First-principles data

DFT (r2SCAN) gives MgUHf22O24N16(021) (P1, triclinic) (remark: may be polar) a surface energy σ of 1.26 J/m2.

DFT (r2SCAN) gives Ti2MnCo (Fm-3m) a G-modulus of 98 GPa and an elastic modulus of 249 GPa.

DFT (r2SCAN) predicts that Sr3Nb2O7(001) (I4/mmm, tetragonal) has a work function of 1.84 eV.

DFT (r2SCAN) gives Ni15CuSb4 (P4/mmm, tetragonal) a G-modulus of 80 GPa and an elastic modulus of 210 GPa.